DFT results

When a freestanding (100) thin film (t = 0.69 nm) of cubic Co [#225] (4 atomic layers, 300 K, current along [001]) is calculated with RPBE on rescaled PBEsol geometries (remark: not checked against measurements; a lower magnetic state may have been missed), the ballistic Landauer conductance per unit width at μ − EF = -0.2 eV is 12.7 G₀/nm, the ballistic Landauer conductance per unit width at μ − EF = -0.1 eV is 13.4 G₀/nm, the ballistic Landauer conductance per unit width at μ − EF = +0.1 eV is 13.7 G₀/nm and the ballistic Landauer conductance per unit width at μ − EF = +0.2 eV is 13.7 G₀/nm.
We ran RPBE on rescaled r2SCAN geometries on a freestanding (110) thin film (t = 1.13 nm) of cubic CoSi2 [#225] (6 atomic layers, 300 K, current along [1-10]) (remark: not checked against measurements) and found that its ballistic Landauer conductance per unit width at μ − EF = -0.2 eV is 8.20 G₀/nm, its ballistic Landauer conductance per unit width at μ − EF = -0.1 eV is 7.63 G₀/nm, its ballistic Landauer conductance per unit width at μ − EF = +0.1 eV is 10.7 G₀/nm and its ballistic Landauer conductance per unit width at μ − EF = +0.2 eV is 10.7 G₀/nm.
When a freestanding (110) thin film (t = 0.82 nm) of cubic RuSi [#221] (4 atomic layers, 300 K, current along [001]) is calculated with RPBE on rescaled r2SCAN geometries (remark: not checked against measurements), the conductance per unit width in the ballistic limit is 8.58 G₀/nm, the ballistic conductance normalised to cross-sectional area is 0.798 ×10¹⁵ S/m², the ratio of ballistic conductance per cross-sectional area to that of the bulk is 1.80 and the electrical conductivity normalized to the bulk value for the same constant relaxation time is 1.08.
When a free-standing 1.84 nm thick (110) film of CuAl2 [I4/mcm] (17 atomic layers, both faces Al-terminated and cut 1.35 Å above the next Al layer, with 4.9 H atoms/nm² adsorbed in an ordered layer on the top face, 300 K, current along [001]) is calculated with PBEsol on rescaled r2SCAN geometries (remark: not checked against measurements), the ballistic Landauer conductance per unit width at μ − EF = -0.2 eV is 16.6 G₀/nm, the ballistic Landauer conductance per unit width at μ − EF = -0.1 eV is 16.8 G₀/nm, the ballistic Landauer conductance per unit width at μ − EF = +0.1 eV is 17.4 G₀/nm and the ballistic Landauer conductance per unit width at μ − EF = +0.2 eV is 16.2 G₀/nm.
We ran RPBE on rescaled r2SCAN geometries on a free-standing 0.69 nm thick (100) film of NbAs [I41md] (4 atomic layers, with 2.4 H atoms/nm² adsorbed in an ordered layer on the top face, 300 K, current along [010]) (remark: not checked against measurements; a slightly lower magnetic state may exist) and found that its ballistic Landauer conductance per unit width at μ − EF = -0.2 eV is 3.01 G₀/nm, its ballistic Landauer conductance per unit width at μ − EF = -0.1 eV is 3.18 G₀/nm, its ballistic Landauer conductance per unit width at μ − EF = +0.1 eV is 3.42 G₀/nm and its ballistic Landauer conductance per unit width at μ − EF = +0.2 eV is 2.68 G₀/nm.
We ran r2SCAN on a freestanding (0001) thin film (t = 1.07 nm) of hexagonal Ru [#194] (5 atomic layers, with 7.9 O atoms/nm² adsorbed in an ordered layer on the top face, 300 K, current along [11-20]) (remark: not checked against measurements) and found that its conductance per unit width in the ballistic limit is 16.9 G₀/nm, its ballistic conductance normalised to cross-sectional area is 1.23 ×10¹⁵ S/m², its ratio of ballistic conductance per cross-sectional area to that of the bulk is 0.843, its electrical conductivity normalized to the bulk value for the same constant relaxation time is 0.580 and its fraction of the adsorbate-free film's ballistic conductance along the same lattice direction is 0.696.
We ran RPBE on rescaled r2SCAN geometries on a freestanding (0001) thin film (t = 4.93 nm) of hexagonal MoP [#187] (31 atomic layers, both faces Mo-terminated, 300 K, current along [11-20]) (remark: not checked against measurements) and found that its ballistic Landauer conductance per unit width at μ − EF = -0.2 eV is 37.0 G₀/nm, its ballistic Landauer conductance per unit width at μ − EF = -0.1 eV is 37.7 G₀/nm, its ballistic Landauer conductance per unit width at μ − EF = +0.1 eV is 35.6 G₀/nm and its ballistic Landauer conductance per unit width at μ − EF = +0.2 eV is 35.2 G₀/nm.
We ran PBEsol + non-self-consistent spin-orbit coupling on rescaled r2SCAN geometries on a freestanding (111) thin film (t = 2.2 nm) of cubic Rh [#225] (10 atomic layers, 300 K, current along [10-1]) (remark: not checked against measurements; functionals differ widely on its moments) and found that its conductance per unit width in the ballistic limit is 53.4 G₀/nm, its ballistic conductance normalised to cross-sectional area is 1.90 ×10¹⁵ S/m², its ratio of ballistic conductance per cross-sectional area to that of the bulk is 0.831 and its electrical conductivity normalized to the bulk value for the same constant relaxation time is 0.656.
We ran PBEsol + non-self-consistent spin-orbit coupling on rescaled r2SCAN geometries on a free-standing 1.95 nm thick (001) film of MoSi2 [I4/mmm] (15 atomic layers, both faces Si-terminated and cut 1.29 Å above the next Mo layer, 300 K, current along [010]) (remark: not checked against measurements) and found that its conductance per unit width in the ballistic limit is 5.33 G₀/nm, its ballistic conductance normalised to cross-sectional area is 0.212 ×10¹⁵ S/m², its ratio of ballistic conductance per cross-sectional area to that of the bulk is 1.81 and its electrical conductivity normalized to the bulk value for the same constant relaxation time is 1.55.
When a freestanding (110) thin film (t = 1.17 nm) of cubic Ta [#229] (5 atomic layers, with 6.5 N atoms/nm² adsorbed in an ordered layer on the top face, 300 K, current along [1-1-1]) is calculated with r2SCAN (remark: not checked against measurements), the conductance per unit width in the ballistic limit is 14.7 G₀/nm, the ballistic conductance normalised to cross-sectional area is 0.971 ×10¹⁵ S/m², the ratio of ballistic conductance per cross-sectional area to that of the bulk is 0.570, the electrical conductivity normalized to the bulk value for the same constant relaxation time is 0.337 and the fraction of the adsorbate-free film's ballistic conductance along the same lattice direction is 0.790.
When a freestanding (110) thin film (t = 1.88 nm) of cubic Nb [#229] (8 atomic layers, 300 K, current along [001]) is calculated with PBEsol on rescaled r2SCAN geometries (remark: not checked against measurements), the ballistic Landauer conductance per unit width at μ − EF = -0.2 eV is 46.0 G₀/nm, the ballistic Landauer conductance per unit width at μ − EF = -0.1 eV is 42.5 G₀/nm, the ballistic Landauer conductance per unit width at μ − EF = +0.1 eV is 39.1 G₀/nm and the ballistic Landauer conductance per unit width at μ − EF = +0.2 eV is 36.6 G₀/nm.
When a freestanding (110) thin film (t = 1.12 nm) of cubic W [#229] (5 atomic layers, 300 K, current along [1-1-1]) is calculated with PBEsol + non-self-consistent spin-orbit coupling on rescaled r2SCAN geometries (remark: not checked against measurements), the conductance per unit width in the ballistic limit is 16.2 G₀/nm, the ballistic conductance normalised to cross-sectional area is 1.12 ×10¹⁵ S/m², the ratio of ballistic conductance per cross-sectional area to that of the bulk is 1.29 and the electrical conductivity normalized to the bulk value for the same constant relaxation time is 0.969.
We ran RPBE on rescaled r2SCAN geometries on a freestanding (100) thin film (t = 0.66 nm) of cubic CoSi [#198] (12 atomic layers, both faces Co/Si-terminated and cut 0.87 Å above the next Co/Si layer, 300 K, current along the more conductive in-plane <100> axis) (remark: not checked against measurements; functionals differ widely on its moments; very sensitive to the Fermi level) and found that its conductance per unit width in the ballistic limit is 2.48 G₀/nm, its ballistic conductance normalised to cross-sectional area is 0.287 ×10¹⁵ S/m², its ratio of ballistic conductance per cross-sectional area to that of the bulk is 3.81, its electrical conductivity normalized to the bulk value for the same constant relaxation time is 4.97 and its ratio of majority-spin to total ballistic conductance is 70 %.
When a freestanding (001) thin film (t = 0.64 nm) of orthorhombic TiSi2 [#70] (with a the shortest axis and c the longest, 3 atomic layers, with 5.1 F atoms/nm² adsorbed in an ordered layer on the top face, 300 K, current along [1-10]) is calculated with r2SCAN (remark: not checked against measurements; magnetic here, unlike the bulk, perhaps spuriously; functionals differ widely on its moments), the conductance per unit width in the ballistic limit is 3.00 G₀/nm, the ballistic conductance normalised to cross-sectional area is 0.363 ×10¹⁵ S/m², the ratio of ballistic conductance per cross-sectional area to that of the bulk is 0.584, the electrical conductivity normalized to the bulk value for the same constant relaxation time is 0.254, the ratio of majority-spin to total ballistic conductance is 44 % and the fraction of the adsorbate-free film's ballistic conductance along the same lattice direction is 0.732.
We ran r2SCAN on a freestanding (110) thin film (t = 0.61 nm) of cubic NiAl [#221] (3 atomic layers, with 8.6 F atoms/nm² adsorbed in an ordered layer on the top face, 300 K, current along [1-10]) (remark: not checked against measurements) and found that its ballistic Landauer conductance per unit width at μ − EF = -0.2 eV is 7.15 G₀/nm, its ballistic Landauer conductance per unit width at μ − EF = -0.1 eV is 7.19 G₀/nm, its ballistic Landauer conductance per unit width at μ − EF = +0.1 eV is 6.69 G₀/nm and its ballistic Landauer conductance per unit width at μ − EF = +0.2 eV is 6.52 G₀/nm.
When a freestanding (111) thin film (t = 1.24 nm) of cubic Cu [#225] (6 atomic layers, with 9 F atoms/nm² adsorbed in an ordered layer on the top face, 300 K, current along [1-21]) is calculated with r2SCAN (remark: not checked against measurements), the ballistic Landauer conductance per unit width at μ − EF = -0.2 eV is 14.6 G₀/nm, the ballistic Landauer conductance per unit width at μ − EF = -0.1 eV is 15.2 G₀/nm, the ballistic Landauer conductance per unit width at μ − EF = +0.1 eV is 15.4 G₀/nm and the ballistic Landauer conductance per unit width at μ − EF = +0.2 eV is 15.9 G₀/nm.
We ran PBEsol on rescaled r2SCAN geometries on a freestanding (111) thin film (t = 1.15 nm) of cubic Al [#225] (5 atomic layers, with 7.3 O atoms/nm² adsorbed in an ordered layer on the top face, 300 K, current along [10-1]) (remark: not checked against measurements) and found that its conductance per unit width in the ballistic limit is 12.9 G₀/nm, its ballistic conductance normalised to cross-sectional area is 0.864 ×10¹⁵ S/m², its ratio of ballistic conductance per cross-sectional area to that of the bulk is 0.594, its electrical conductivity normalized to the bulk value for the same constant relaxation time is 0.345 and its fraction of the adsorbate-free film's ballistic conductance along the same lattice direction is 0.630.
We ran PBEsol + non-self-consistent spin-orbit coupling on rescaled r2SCAN geometries on a freestanding (100) thin film (t = 0.77 nm) of cubic Ir [#225] (4 atomic layers, with 6.7 H atoms/nm² adsorbed in an ordered layer on the top face, 300 K, current along [001]) (remark: not checked against measurements) and found that its ballistic Landauer conductance per unit width at μ − EF = -0.2 eV is 14.7 G₀/nm, its ballistic Landauer conductance per unit width at μ − EF = -0.1 eV is 15.5 G₀/nm, its ballistic Landauer conductance per unit width at μ − EF = +0.1 eV is 14.4 G₀/nm and its ballistic Landauer conductance per unit width at μ − EF = +0.2 eV is 13.7 G₀/nm.
When a freestanding (111) thin film (t = 0.78 nm) of cubic IrAl [#221] (9 atomic layers, both faces Al-terminated, 300 K, current along [10-1]) is calculated with RPBE on rescaled r2SCAN geometries (remark: not checked against measurements), the ballistic Landauer conductance per unit width at μ − EF = -0.2 eV is 6.75 G₀/nm, the ballistic Landauer conductance per unit width at μ − EF = -0.1 eV is 6.37 G₀/nm, the ballistic Landauer conductance per unit width at μ − EF = +0.1 eV is 5.79 G₀/nm and the ballistic Landauer conductance per unit width at μ − EF = +0.2 eV is 5.92 G₀/nm.
We ran r2SCAN on a free-standing 0.66 nm thick (0001) film of NbSi2 [P6222] (3 atomic layers, 300 K, current along [11-20]) (remark: not checked against measurements) and found that its conductance per unit width in the ballistic limit is 4.98 G₀/nm, its ballistic conductance normalised to cross-sectional area is 0.586 ×10¹⁵ S/m², its ratio of ballistic conductance per cross-sectional area to that of the bulk is 1.64 and its electrical conductivity normalized to the bulk value for the same constant relaxation time is 1.37.
We ran PBEsol on a freestanding (100) thin film (t = 2.96 nm) of cubic CoAl [#221] (21 atomic layers, both faces Al-terminated, 300 K, current along [010]) (remark: not checked against measurements) and found that its conductance per unit width in the ballistic limit is 20.1 G₀/nm, its ballistic conductance normalised to cross-sectional area is 0.526 ×10¹⁵ S/m², its ratio of ballistic conductance per cross-sectional area to that of the bulk is 1.08, its electrical conductivity normalized to the bulk value for the same constant relaxation time is 1.03 and its ratio of majority-spin to total ballistic conductance is 60 %.
We ran r2SCAN on a freestanding (100) thin film (t = 0.62 nm) of cubic Au [#225] (3 atomic layers, 300 K, current along [011]) (remark: not checked against measurements) and found that its ballistic Landauer conductance per unit width at μ − EF = -0.2 eV is 7.35 G₀/nm, its ballistic Landauer conductance per unit width at μ − EF = -0.1 eV is 7.53 G₀/nm, its ballistic Landauer conductance per unit width at μ − EF = +0.1 eV is 7.77 G₀/nm and its ballistic Landauer conductance per unit width at μ − EF = +0.2 eV is 7.98 G₀/nm.
We ran r2SCAN on a free-standing 0.61 nm thick (100) film of Al3Sc [Pm-3m] (3 atomic layers, both faces Al-terminated, with 6 H atoms/nm² adsorbed in an ordered layer on the top face, 300 K, current along [010]) (remark: not checked against measurements) and found that its ballistic Landauer conductance per unit width at μ − EF = -0.2 eV is 5.61 G₀/nm, its ballistic Landauer conductance per unit width at μ − EF = -0.1 eV is 5.42 G₀/nm, its ballistic Landauer conductance per unit width at μ − EF = +0.1 eV is 5.08 G₀/nm and its ballistic Landauer conductance per unit width at μ − EF = +0.2 eV is 4.79 G₀/nm.
We ran RPBE on rescaled r2SCAN geometries on a freestanding (100) thin film (t = 2.37 nm) of cubic Mo [#229] (15 atomic layers, 300 K, current along [011]) (remark: not checked against measurements) and found that its conductance per unit width in the ballistic limit is 24.7 G₀/nm, its ballistic conductance normalised to cross-sectional area is 0.804 ×10¹⁵ S/m², its ratio of ballistic conductance per cross-sectional area to that of the bulk is 0.688 and its electrical conductivity normalized to the bulk value for the same constant relaxation time is 0.417.
We ran PBEsol + non-self-consistent spin-orbit coupling on rescaled r2SCAN geometries on a freestanding (11-20) thin film (t = 1.1 nm) of hexagonal Os [#194] (8 atomic layers, 300 K, current along [1-100]) (remark: not checked against measurements; the relaxation wasn't fully converged; functionals differ widely on its moments) and found that its conductance per unit width in the ballistic limit is 7.19 G₀/nm, its ballistic conductance normalised to cross-sectional area is 0.510 ×10¹⁵ S/m², its ratio of ballistic conductance per cross-sectional area to that of the bulk is 0.467 and its electrical conductivity normalized to the bulk value for the same constant relaxation time is 0.123.
We ran r2SCAN on a free-standing 1.81 nm thick (111) film of RuAl [Pm-3m] (21 atomic layers, both faces Al-terminated, 300 K, current along [10-1]) (remark: not checked against measurements) and found that its conductance per unit width in the ballistic limit is 19.0 G₀/nm, its ballistic conductance normalised to cross-sectional area is 0.816 ×10¹⁵ S/m², its ratio of ballistic conductance per cross-sectional area to that of the bulk is 0.599 and its electrical conductivity normalized to the bulk value for the same constant relaxation time is 0.363.
When a freestanding (100) thin film (t = 0.43 nm) of cubic Mo3Si [#223] (3 atomic layers, both faces Mo/Si-terminated, 300 K, current along the more conductive in-plane <100> axis) is calculated with PBEsol on rescaled r2SCAN geometries (remark: not checked against measurements), the conductance per unit width in the ballistic limit is 5.67 G₀/nm, the ballistic conductance normalised to cross-sectional area is 1.03 ×10¹⁵ S/m², the ratio of ballistic conductance per cross-sectional area to that of the bulk is 1.27, the electrical conductivity normalized to the bulk value for the same constant relaxation time is 0.891 and the ratio of majority-spin to total ballistic conductance is 48 %.
We ran r2SCAN on a freestanding (100) thin film (t = 0.85 nm) of cubic TiN [#225] (4 atomic layers, 300 K, current along [001]) (remark: not checked against measurements) and found that its conductance per unit width in the ballistic limit is 12.2 G₀/nm, its ballistic conductance normalised to cross-sectional area is 1.12 ×10¹⁵ S/m², its ratio of ballistic conductance per cross-sectional area to that of the bulk is 0.993 and its electrical conductivity normalized to the bulk value for the same constant relaxation time is 0.858.
We ran PBEsol + non-self-consistent spin-orbit coupling on rescaled r2SCAN geometries on a free-standing 0.68 nm thick (110) film of WSi2 [I4/mmm] (3 atomic layers, with 5.6 H atoms/nm² adsorbed in an ordered layer on the top face, 300 K, current along [1-1-1]) (remark: not checked against measurements) and found that its conductance per unit width in the ballistic limit is 5.64 G₀/nm, its ballistic conductance normalised to cross-sectional area is 0.641 ×10¹⁵ S/m², its ratio of ballistic conductance per cross-sectional area to that of the bulk is 3.92, its electrical conductivity normalized to the bulk value for the same constant relaxation time is 1.70 and its fraction of the adsorbate-free film's ballistic conductance along the same lattice direction is 0.830.
When a freestanding (10-10) thin film (t = 1.77 nm) of hexagonal WC [#187] (14 atomic layers, unlike faces with the top one C-terminated, 300 K, current along [0001]) is calculated with PBEsol + non-self-consistent spin-orbit coupling on rescaled r2SCAN geometries (remark: not checked against measurements; functionals differ widely on its moments), the conductance per unit width in the ballistic limit is 11.2 G₀/nm, the ballistic conductance normalised to cross-sectional area is 0.495 ×10¹⁵ S/m², the ratio of ballistic conductance per cross-sectional area to that of the bulk is 2.07 and the electrical conductivity normalized to the bulk value for the same constant relaxation time is 1.61.
We ran RPBE on rescaled r2SCAN geometries on a freestanding (112) thin film (t = 1.74 nm) of tetragonal TaP [#109] (16 atomic layers, unlike faces with the top one Ta-terminated, 300 K, current along [1-10]) (remark: not checked against measurements; functionals differ widely on its moments) and found that its conductance per unit width in the ballistic limit is 3.33 G₀/nm, its ballistic conductance normalised to cross-sectional area is 0.147 ×10¹⁵ S/m², its ratio of ballistic conductance per cross-sectional area to that of the bulk is 2.76, its electrical conductivity normalized to the bulk value for the same constant relaxation time is 0.994 and its ratio of majority-spin to total ballistic conductance is 39 %.